| crystal | system | functional | remark | mean cation Bader charge in cation layer 1 (counted from the surface, mean of both faces) [e] | mean cation Bader charge in cation layer 2 (counted from the surface, mean of both faces) [e] | mean cation Bader charge in cation layer 3 (counted from the surface, mean of both faces) [e] |
|---|---|---|---|---|---|---|
| free-standing (111) slab of monoclinic (P21/c) ZrO$_{2}$ with 5 cation layers | 2x1 slab supercell without adsorbates | r2SCAN+rVV10 | not checked against measurements | 2.63 | 2.67 | 2.67 |